First-principles data

Crystal, Case, Theory, Remark, "log10 θ_mol,eq (fractional, non-reactive) at 250 °C"
amorphous SiO2 with 4.1 OH per nm², "CF3COOH adsorbed, 1.45 nm² cell, gas at 10 Pa", transition-state theory on optB88-vdW//r2SCAN+rVV10, not checked against measurements; one patch of a glass that a learned potential made; the slab has a lower form, -3.7